Simulation summary

According to SevenNet-l3i5 (machine-learned potential), tetragonal AlAs2Ga3Sb2 (P-4m2, tetragonal) has a B_0 of 52 GPa. At the DFT (PBEsol) level, rhombohedral In2N4ScY (R-3m, rhombohedral) (R-3m order with 33% unlike pairs) shows a volume per atom of 13 Å³/atom. At the PET-OMat-S (machine-learned potential) level, tetragonal Ga2IrRu (P4/mmm, tetragonal) (remark: without LO-TO splitting) shows an ω_max(Γ) of 238 cm^-1. According to PW91, orthorhombic Hf2N4NbTi (Pmmm, orthorhombic) has a density of electronic states g(E) within roughly 0.2 eV on either side of the Fermi level of 0.392 states/eV per atom.